DFT results

formula	space group	functional	enthalpy of formation [eV/atom]
Ag2U3Se8	#2	r2SCAN+rVV10	-1.02
ScIBr3	#2	r2SCAN+rVV10	-1.50
Sr2GeSe2S2	P21/m	r2SCAN+rVV10	-1.59
IrPtZn2	#123	r2SCAN	-0.41
VRhGa2	#123	r2SCAN	-0.44
Rb7NaGe8	Pa-3	r2SCAN	-0.29
Ta3V2W	Cmmm	r2SCAN	-0.04
BiAsSe	#12	r2SCAN+rVV10	-0.17